With r2SCAN + spin-orbit coupling + Boltzmann transport with a constant mean free path, we obtain for MoCoB (space group Pnma) (r2SCAN structure, axes b < a < c) (remark: the same calculation in r2SCAN missed its lab check) a low-field Hall coefficient R_0 for H ∥ a at T = 295 K of 6.89 ×10⁻¹⁰ m³/C, an initial slope dρ_H/dB of the ordinary Hall resistivity for B ∥ b at 295 K (negative if electron-like) of 8.62 ×10⁻¹⁰ m³/C, an initial slope dρ_H/dB of the ordinary Hall resistivity at 295 K for B ∥ c (negative if electron-like) of -1.50 ×10⁻¹⁰ m³/C and an ordinary R_H at 295 K (low-field limit, directional average, negative if electron-like) of 4.67 ×10⁻¹⁰ m³/C.
Calculations on F in place of O in the a-HfO2 stack between TiN(111) electrodes, with an added 5.2 O/nm² (1.9 Å from the electrode's outer plane at interface 1, at a site bonded to 1 Hf + 3 Ti, 8.6×10¹³ per cm²) with DFT-HSE06 (remark: one site in one model; the defect moves or rebonds away from this site; run without spin; unstable Bader basins) yield a number of electrons the electrode gains from the defect, from Bader analysis of 0.10 and a QTAIM atomic charge of F of -0.85 e.
Calculations on SiGe (space group F-43m) doped with 2.2×10²⁰ cm⁻³ P occupying 0.926% of the Si sublattice (ordered alloy, periodic array of neutral dopants, at the undoped r2SCAN lattice, no spin-orbit coupling) with LAK on r2SCAN geometries (remark: not checked against measurements) yield a Fermi energy measured from the bottom of the conduction band in the dopant-free host with as many added electrons and a uniform neutralizing background of 0.103 eV.
Calculations on interstitial H in B-Ta2O5 (space group C2/c) with DD-RSH-CAM (remark: a lower state may be missing; a charge may not be stable; not checked against measurements) yield a free-to-bound emission linewidth at 300 K (hole capture in charge state 0) of 0.68 eV.